Simulation summary

When rhombohedral Cd7S6Se (R3m) is calculated with r2SCAN (remark: without LO-TO splitting), the highest phonon wavenumber at q = 0 (without LO–TO splitting) is 294 1/cm.